Simulation summary

When Sr2Te3Se3 in Cm is calculated with PET-OMat-S (machine-learned potential), the cell volume per atom is 29.6 Å³ per atom. When a neutral native Pd interstitial in Pd7GaAs2 in I4/mmm (30-atom cell) is calculated with DFT-r2SCAN (remark: doubtful: a reported test of magnetic order or of stability may not show what is said of it), the maximum atomic displacement in the host lattice is 1.854 Å.